Simulation summary

Ti self-diffusion in bulk hcp Ti; RPBE (remark: the same calculation in r2SCAN missed its lab check; not relaxed in its magnetic state); migration barrier of the Ti vacancy: 0.62 eV